compound, space group, system, functional, remark, result
bismuth telluride, -, "2D sheet, +2% equibiaxial in-plane strain", DFT (PBE), -, average nearest-neighbor distance 3.142 Å; thickness excluding van der Waals radii 7.414 Å; shortest Bi–X distance (X in the first shell) 3.102 Å; maximum first-shell bond length around bismuth 3.303 Å
Y6AlGaN8, "C2/m, #12", lattice parameters set to Y6ScGaN8 values, DFT-LDA, -, average nearest-neighbor distance 2.320 Å; average nearest-neighbor distance at the 6-coordinate Al site 2.220 Å
Ti2Si3C5, "P3m1, #156", "ε = +1% along [0001], all other strain components zero", DFT (PBEsol), -, average nearest-neighbor distance 1.927 Å; shortest Si–X distance (X in the first shell) 1.874 Å; maximum first-shell bond length around silicon 1.930 Å
cubic Laves phase HfFe2, -, lattice parameters set to LuFe2 values, DFT (PBEsol), -, average nearest-neighbor distance 2.621 Å; average nearest-neighbor distance at the 16-coordinate Hf site 2.938 Å
InScS3, -, 2D sheet, DFT (PBEsol), -, average nearest-neighbor distance 2.530 Å; thickness excluding van der Waals radii 5.911 Å; length of lattice vector a 3.738 Å; average S-site bond length (first coordination sphere) 2.625 Å
SrCaTi2O6, "P4/mmm, #123", lattice parameters set to SrCaHf2O6 values, DFT (r2SCAN), -, average nearest-neighbor distance 2.208 Å; average nearest-neighbor distance at the 6-coordinate Ti site 2.050 Å
Sn2ScTaO6, P4/mmm, on the lattice of Sn2AlTaO6, DFT (PBE), -, average nearest-neighbor distance 2.092 Å; average nearest-neighbor distance at the 6-coordinate Sc site 1.991 Å
YAl3N4, "C2/m, #12", lattice parameters set to YSc3N4 values, DFT (PBEsol), -, average nearest-neighbor distance 2.055 Å; average nearest-neighbor distance at the 6-coordinate Al site 2.250 Å
AuTe2I, "Pmma, #51", "ε = -2.4% along [010], all other strain components zero", DFT (r2SCAN), -, average nearest-neighbor distance 2.873 Å; shortest Au–X distance (X in the first shell) 2.693 Å; maximum first-shell bond length around gold 2.693 Å
SnGe3Se3Te, "Pm, #6", shear strain of +1.8% between the [100] and [010] directions, rev-vdW-DF2, -, average nearest-neighbor distance 2.631 Å; shortest Te–X distance (X in the first shell) 2.792 Å; maximum first-shell bond length around tellurium 3.374 Å
BaCa2Sn3O9, "P4/mmm, #123", lattice parameters set to BaSr2Sn3O9 values, DFT (PBE), -, average nearest-neighbor distance 2.221 Å; average nearest-neighbor distance at the 12-coordinate Ca site 2.890 Å
VNbAs2Cl2, "P2/m, #10", "(010) biaxial strain, ε∥ = +3%, ε⊥ = 0", DFT (PBEsol), -, average nearest-neighbor distance 2.470 Å; shortest Cl–X distance (X in the first shell) 2.398 Å; maximum first-shell bond length around chlorine 2.510 Å
15R-ZnS, R3m, +2.25% shear strain between [11-20] and [1-100], DFT (PBEsol), -, average nearest-neighbor distance 2.316 Å; shortest Zn–X distance (X in the first shell) 2.316 Å; maximum first-shell bond length around zinc 2.325 Å
cadmium tin phosphide, "R3m, #160", "ε = -2.4% along [1-100], all other strain components zero", DFT (PBEsol), -, average nearest-neighbor distance 2.481 Å; shortest Cd–X distance (X in the first shell) 2.463 Å; maximum first-shell bond length around cadmium 2.602 Å
TiPt2Se3S3, -, "2D sheet, lattice parameters set to SnPt2Se3S3 values", PBE+D3(BJ), -, average nearest-neighbor distance 2.471 Å; thickness excluding van der Waals radii 12.46 Å; average nearest-neighbor distance at the 6-coordinate Ti site 2.537 Å
Nb2WVO8, "Cmm2, #35", "(001) biaxial strain, ε∥ = -4.5%, ε⊥ = 0", DFT (r2SCAN), -, average nearest-neighbor distance 1.901 Å; shortest W–X distance (X in the first shell) 1.891 Å; maximum first-shell bond length around tungsten 2.041 Å
sillimanite (Al2SiO5), "Pnma, #62", "(100) biaxial strain, ε∥ = +3%, ε⊥ = 0", DFT (PBEsol), -, average nearest-neighbor distance 1.706 Å; shortest O–X distance (X in the first shell) 1.598 Å; maximum first-shell bond length around oxygen 1.997 Å
14H-silicon carbide, -, "(10-10) biaxial strain, ε∥ = +1.5%, ε⊥ = 0", DFT (PBE), -, average nearest-neighbor distance 1.905 Å; shortest C–X distance (X in the first shell) 1.905 Å; maximum first-shell bond length around carbon 1.929 Å
Mg2HgIn2Ga, "Pm, #6", lattice parameters set to Mg2HgIn2Pb values, DFT (PBEsol), -, average nearest-neighbor distance 2.968 Å; average nearest-neighbor distance at the 12-coordinate Ga site 3.299 Å
NbWSe4, -, sheet, DFT (PBEsol), -, average nearest-neighbor distance 2.536 Å; thickness excluding van der Waals radii 3.404 Å; length of lattice vector a 3.353 Å; unit-cell edge length b 5.803 Å; average nearest-neighbor distance at the 3-coordinate Se site 2.555 Å
RuCoNiAl6, P-3m1, "+2% biaxial strain in the (0001) plane, other dimensions held", DFT (PBEsol), -, average nearest-neighbor distance 2.464 Å; shortest Ru–X distance (X in the first shell) 2.509 Å; maximum first-shell bond length around ruthenium 2.557 Å
WMo3O8, P-6m2, "+2% uniaxial strain along [1-100], other dimensions held", rev-vdW-DF2, -, average nearest-neighbor distance 2.043 Å; shortest W–X distance (X in the first shell) 2.051 Å; maximum first-shell bond length around tungsten 2.066 Å
SnGa2O4, "Ama2, #40", shear strain of +2.25% between the [001] and [100] directions, DFT (PBEsol), -, average nearest-neighbor distance 1.884 Å; shortest Sn–X distance (X in the first shell) 2.129 Å; maximum first-shell bond length around tin 2.255 Å
In2RuFeO6, R3, on the lattice of Bi2RuFeO6, DFT (PBEsol), doubtful, average nearest-neighbor distance 2.054 Å; average nearest-neighbor distance at the 6-coordinate In site 2.266 Å